Calculations on a neutral S antisite on the Mn site (SMn) (site 1 of 2) in graţianite (Bi2MnS4) (28 atoms per supercell, pure elements as reference) with PET-OMat-S (machine-learned potential) (remark: not the ground state) yield an E_f of 2.24 eV. With PET-OMAD-S (machine-learned potential), we obtain for the Au3InSbBi (010) surface [P21/m, no. 11] (film thickness 4.1 Å) a specific surface energy of 0.46 J/m^2. With HSE, we obtain for Sc4Sb4SeS3 [I4mm] (remark: doubtful: it includes the strain energy of another functional's geometry) a ScSbS–ScSbSe mixing energy (P4/nmm endmembers as reference) of 5.660 meV/atom. Calculations on AlZnV3TiC2 [Cm, no. 8] with MACE-MPA-0 (machine-learned potential) yield a VRH shear modulus G of 91.69 GPa, an E_Hill of 233.5 GPa, a frequency of the highest optical mode at Γ in the computed cell of 619.2 cm^-1, a V4ZnAlC2–Ti4ZnAlC2 mixing energy (P-6m2 endmembers as reference) of 1.821 meV/atom, a ν_H of 0.273 and a polycrystalline longitudinal sound velocity of 7.494 km/s. Calculations on the Ag3Au2Mg2 (100) surface [C2/m, no. 12] (film thickness 13.2 Å) with LDA yield a work function of 3.49 eV. Calculations on the TiHf2O6 (001) surface [P42/mnm, no. 136] (film thickness 4.7 Å) with r²SCAN+D3(BJ) yield a valence band maximum below the vacuum level of 4.41 eV. With r²SCAN, we obtain for the yttrium orthoscandate (10-11) surface [R-3, no. 148] (film thickness 13.6 Å) an electron affinity χ of 1.18 eV. Calculations on the Au4Y (001) surface [C2/m, no. 12] (film thickness 9.4 Å) with HISS yield a work function of 4.74 eV. With HISS, we obtain for Al6Ga2N7P [P3m1, no. 156] an electronic DOS in a window of about ±0.4 eV centered on the Fermi energy of 0.033 states/eV per atom. Calculations on the Cu2ThBa2Se5 (010) surface [C2/m, no. 12] (film thickness 8.4 Å) with MS-B86bl (remark: doubtful: it includes the strain energy of another functional's geometry) yield a specific surface energy of 0.50 J/m^2. Calculations on the SnLa2O5 (010) surface [Pbam, no. 55] (film thickness 9.7 Å) with HSE yield a mean distance to the closest neighbouring atom of 2.193 angstrom, a z_max − z_min of the slab's atomic positions of 8.341 angstrom and a closest atom–atom distance of 2.044 angstrom. Calculations on a neutral vacant Sc site (VSc) in scandium monoselenide [P63/mmc, no. 194] (scandium-rich, 32 atoms/cell) with GGA-PBEsol (remark: doubtful) yield an E_f of 1.19 eV.